DFT results

Pt2HfO6 (Pmn21) / r²SCAN / B_0 230 GPa
In3AgRbCsTe6 (C2/c, No. 15) / r²SCAN / B_0 20 GPa
Sc5Si2S3 (C2/m, No. 12), (10-3) slab / r²SCAN / electron work function 3.79 eV
CaSrNaGeN3 (C2/m, No. 12) / r²SCANh / calculated energy band gap 2.95 eV